Calculated properties

With r2SCAN with the gap of ABINIT's r2SCAN, with independent particles, we obtain for MoInO4 (No. 65) (gap: own) a thickness for an optical density of 3 at 193 nm of 96 nm, a film's refractive index n at 193 nm of 2.01 and a film's extinction coefficient k at 193 nm of 1.10.

Calculations on Sc2Pt3Si2 (Pbam) (gap: HSE06) with r2SCAN, with independent particles yield a thickness for an optical density of 3 at 193 nm of 53 nm, a film's refractive index n at 193 nm of 1.76 and a film's extinction coefficient k at 193 nm of 2.02.